rev-vdW-DF2 on r2SCAN+rVV10 geometries run on single F atom on free-standing 1L h-BN with a four-atom vacancy of one N plus its three first neighbours (remark: r2SCAN+rVV10 missed the one such barrier measured; bonds of the sheet break open; a lower site may be missing; only between two bound sites, not for getting free; leaving the opening costs more; partly strain, at r2SCAN+rVV10's lattice constant) finished: energy barrier for passing through the sheet from the landing site = 0.64 eV